compound; symmetry; case; method; remark; result
θ-Al2O3; C2/m; Ge substituting for Al (4-fold site), 1 in 24; MS1; -; "cell spin magnetic moment 1 μB; max. atomic spin moment ms 0.313 μB"
tetragonal iron boride (Fe3B2); P4/mbm; (101) facet, 3.8 Å thick film; r2SCAN meta-GGA; -; "density of electronic states g(E) within roughly 0.2 eV on either side of the Fermi level 0.381 states/eV per atom; spin polarization around the Fermi energy -18.31 %; max. atomic spin moment ms 2.881 μB"
orthorhombic Li3PS2O2; Fmm2; -; MACE-MPA-0 (machine-learned potential); doubtful: it relaxed to a cell whose proportions differ from the given one's by over 8%; "highest Γ-point phonon frequency of the simulation cell 996.7 cm⁻¹; E_mix (ref. Li3PO4 and Li3PS4, both I-42m) 96.47 meV per atom"
tetragonal Fe-Pt-Ni compound FePtNi2; P4/mmm; neutral iron-on-nickel antisite defect, 32-atom simulation cell; BEEF-vdW; -; "density of electronic states g(E) within roughly 0.4 eV on either side of the Fermi level 0.887 states/eV per atom; spin polarization around the Fermi energy -58.26 %; cell spin magnetic moment 40.19 μB; max. atomic spin moment ms 3.017 μB"
monoclinic calcium tungsten oxide (Ca2WO5); C2; (001) facet, 21.5 Å thick film; BLYP; doubtful: it includes the strain energy of another functional's geometry; γ_surf 0.60 J m-2
tetragonal lanthanum antimonide (La2Sb); P4/nmm; (101) facet, 4.1 Å thick film; HSE03; -; work function Φ 2.67 eV
tetragonal Cr-Al compound CrAl8; I4/mmm; (001) facet, 7.8 Å thick film; r2SCAN meta-GGA; doubtful; spin polarization around the Fermi energy 4.82 %
WSTe; -; arsenic dopant on a sulfur site in a sheet, 1 of 12 replaced; HSE06 hybrid DFT; -; "theoretical largest gap near EF 1.450 eV; theoretical energy separation between the highest filled and lowest empty states 0.000 eV"
tetragonal Hf2Ti3CN4; I4mm; -; HSEsol; -; theoretical band gap 0.00 eV
hexagonal ruthenium boride (Ru2B3); P63/mmc; palladium dopant on a ruthenium site, Pd doping level: 3.57%; N12; -; density of electronic states g(E) within roughly 0.4 eV on either side of the Fermi level 0.241 states/eV per atom
YCoAl2; Cmcm; (001) surface, 10.5 Å film; r2SCAN+rVV10+SOC; doubtful: it includes the strain energy of another functional's geometry; γ_surf 1.84 J m-2
orthorhombic distrontium copper trioxide; Immm; carbon dopant on an oxygen site (next to 1 Cu), 1 of 15 replaced; DFT (PBEsol); -; density of electronic states g(E) within roughly 0.4 eV on either side of the Fermi level 0.265 states/eV per atom
tetragonal Y-In-Al compound YInAl2; P4/mmm; -; r2SCAN meta-GGA; -; atomic volume 20.8 Å3/atom
trigonal Ru-Cu-Al compound Ru3CuAl2; P-3m1; -; DFT (PBEsol); without LO-TO splitting; highest phonon wavenumber at q = 0 (without LO–TO splitting) 352 cm⁻¹
trigonal cesium yttrium manganese bromide (CsYMnBr6); P312; (11-20) facet, 14.0 Å thick film; HISS; -; theoretical band gap 5.34 eV
Ni3InN; Pm-3m; P substituting for N, 14.3% P; r2SCAN meta-GGA; -; "lattice constant a 3.883 Å; doped-site bond distance d_avg, averaged over the 6 nearest neighbours 2.153 Å; change in average atomic volume 3.563 %"
triclinic copper zinc indium sulfide (CuZn3InS5); P1; chlorine dopant on a sulfur site (site 2 of 10), Cl doping level: 10%; SOGGA; doubtful: the moment doesn't fit the electron count, so bands are partly filled on this k-mesh; "cell spin magnetic moment 0.775 μB; max. atomic spin moment ms 0.208 μB"
trigonal Rh-Pt-Ga compound RhPt2Ga2; P-3m1; neutral rhodium-on-gallium antisite defect, 45-atom supercell, elemental reference states; r2SCAN meta-GGA; -; formation enthalpy 3.05 eV
monoclinic In4PAs3; Pm; -; r2SCAN meta-GGA; -; "lattice constant a 7.021 Å; unit-cell edge length b 4.276 Å; unit-cell parameter c 7.401 Å"
monoclinic Cd3HgSe2Te2; Cm; antimony dopant on a tellurium site (next to 2 Cd and 2 Hg), 1 of 8 replaced; DFT-LDA; doubtful: it includes the strain energy of another functional's geometry; substitution energy 1.13 eV
hexagonal Co-Cu compound CoCu2; P-6m2; -; HSEsol; -; theoretical band gap 0.00 eV
orthorhombic Au-Cu-In compound Au4Cu3In; Fmmm; -; DFT (PBEsol); -; density of electronic states g(E) within roughly 0.4 eV on either side of the Fermi level 0.316 states/eV per atom
DyFe4Si2; P42/mnm; (100) surface, 10.4 Å film; SevenNet-0 (machine-learned potential); -; γ_surf 1.69 J m-2
tetragonal Ti2W2CN; I-4m2; (100) facet, 6.3 Å thick film; HSE06 hybrid DFT; -; theoretical band gap 0.00 eV